Computed values

Compound, System, Method, Remark, ²⁵Mg quadrupolar coupling constant CQ [MHz], Spin density integrated over the atom's Voronoi cell [electrons]
magnesium monoxide (MgO), "Sc_{Mg}-H_{i} pair, charge +1, spin 1/2, about C3v symmetry, nucleus: Mg with 6 O at 2.06 to 2.14 Å, 3.62 Å from the atom with the most spin, mean of 6 alike", DD-PBE0 on HSE06 geometries, this charge is never the stable one, -1.92, 0.002